Calculated properties

fluorinated (111) surface of bixbyite Y<sub>2</sub>O<sub>3</sub> with 3.1 bridging F atoms per nm², following adsorption of 3.1 HF per nm², surface area of 1.94 nm² per cell by r2SCAN+rVV10 (remark: a rebuilt layer, which a real surface needn't reach; from a provisional projection) -> mean F-Y ICOHP (added F bonded to 3 Y) -2.29 eV, mean F-Y bond order ICOBI (added F bonded to 3 Y) 0.24